{"compound": "VPd3", "space_group": "Pm-3m, #221", "method": "DFT-r2SCAN", "remark": "not the ground state; doubtful", "total magnetic moment per atom [μB/atom]": 0.34}
{"compound": "Cu2TlBSe4", "space_group": "I-4", "method": "rVV10", "average volume per atom [Å³/atom]": 22.2}
{"compound": "Na3Ca3P2Sb", "space_group": "P-62m, #189", "method": "DFT-r2SCAN", "directionally averaged hole effective mass (harmonic mean) [m_e]": 0.444}
{"compound": "Ba3In2As3P", "space_group": "C2, #5", "method": "DFT-r2SCAN", "remark": "doubtful", "average high-frequency dielectric constant": 9.100, "zero-frequency electronic refractive index (directional average)": 3.017}
{"compound": "YScB4", "space_group": "P6/mmm, #191", "method": "DFT-PBEsol", "formation energy from the elements [eV per atom]": -0.75}
{"compound": "Ca6InGaO2", "space_group": "Fm-3m, #225", "method": "DFT (LDA)", "remark": "doubtful: the cell and its end members may not have kept one structure", "mixing energy relative to Ca3InO and Ca3GaO in the Pm-3m structure [meV per atom]": 1.829}
{"compound": "MgHf3O4", "space_group": "Pm-3m, #221", "system": "with the lattice vectors of MgHf3N4", "method": "SCAN", "electronic density of states near the Fermi level (within about 0.2 eV) [states/eV per atom]": 0.508}
{"compound": "Zr4MoAl3", "space_group": "I4/mmm", "method": "DFT-PBEsol", "remark": "doubtful: it relaxed to a cell whose proportions differ from the given one's by over 8%", "average volume per atom [Å³/atom]": 18.6}